Computed values

* am-HfO₂ with a surface OH concentration of 6.7 per nm², surface Hf atom (bonded to 6 O, and to S of the adsorbate; 3.3 Å below the adsorbate-free surface's top heavy atom) beside intact adsorbed MeSH, θ = 0.84 nm⁻²: HSE06 ΔSCF on r2SCAN+rVV10 geometries (remark: its lab check passed, but had no case like this; one small patch, and a learned potential made the glass; less sure for a transition metal in a compound) core-level Hf 4f7/2 binding-energy shift (relative to the substrate's own line) 0.22 eV